Simulation summary

Al(dmap)(CH3)2 adsorbed on Al/Ni-terminated NiAl(110), dmap: 1-dimethylamino-2-propoxide by rev-vdW-DF2 (remark: this method missed its lab check) → ΔE_ads (negative for stable adsorption) -1.43 eV, formation energy relative to Al(s), CH4(g), H2O(g), NH3(g) and H2(g) 2.78 eV
a-SiO2 surface, OH coverage 4.1 nm⁻², reaction O-H* + O-Hf(NEtMe)3* → (O)2Hf(NEtMe)2* + HNEtMe (later ligand exchange; following O-H* + Hf(NEtMe)4 → O-Hf(NEtMe)3* + HNEtMe; the grafted Hf is bonded to one O of the surface), periodic surface cell, 1.45 nm² by RPBE//r²SCAN+rVV10 (remark: not checked against measurements; may be largely strain; one patch of a glass that a learned potential made) → reaction energy to the separated products -0.84 eV, E_rxn, adsorbed final state, no desorption -0.48 eV, desorption energy of the volatile product -0.36 eV
monoclinic HfO2, point defect Mg_Hf, net spin moment: 2 μB for charge +2, 1 μB for charge +1 by HSE (remark: the same atoms are lower as another defect; the host itself traps this carrier about as well) → (2+/1+) level relative to the valence band maximum 0.16 eV, (2+/1+) level's depth below the conduction band minimum 5.56 eV
AsH3 adsorbed on a free monolayer of MoS2, coverage 0.72 per nm², intact by RPBE-D3//r²SCAN+rVV10 (remark: not checked against measurements) → binding energy to the surface (negative if bound) -0.23 eV
β-Si3N4 [P6_3/m, no. 176], C_Si-Mg_Si complex, charge 0, C1 symmetry, local vibrational mode: the 2nd highest of 4 found about its light atoms by RPBE at r²SCAN's lattice (remark: further local modes may be missing) → mode frequency (harmonic) 1211 cm⁻¹
Al-Sc compound Al3Sc [Pm-3m, no. 221], randomly located scandium vacancy defects (V_Sc), 2.9 defects per 100 lattice sites, i.e. 12% of the Sc sublattice, static lattice, directionally averaged by r²SCAN + Kubo-Greenwood on PBEsol geometries (remark: not checked against measurements) → residual resistivity ρ_0 32.8 micro-ohm cm, ratio of residual resistivity ρ_0 to defect content 11 μΩ cm per % of sites
amorphous indium-gallium oxide (1:5 In:Ga), O atom (bonded to 1 In and 2 Ga; 2.54 Å from the defect) at interstitial H (charge -1; as H on metal; nearest metals Ga at 1.6 Å, In at 2.5 Å, Ga at 3.0 Å, Ga at 3.2 Å and Ga at 3.5 Å) by HSE06 on r²SCAN geometries (remark: such values missed their lab check; a learned potential made the glass; usually not the lowest form at this charge) → ¹⁷O quadrupole coupling constant (C_Q) 5.37 MHz
Ir [Fm-3m, no. 225], free-standing (110) slab, 0.68 nm thick,, slab of 5 atomic layers, ordered O adlayer (9.5 atoms/nm²) on the top surface, 300 K, transport along [001] by RPBE on rescaled r²SCAN geometries (remark: not checked against measurements) → ballistic conductance per unit width 6.15 G₀/nm, area-normalized ballistic conductance 0.693 ×10¹⁵ S/m², ballistic conductance per area normalized to the bulk value 0.345, relative conductivity σ/σ_bulk (constant-τ approximation, same τ for both) 0.145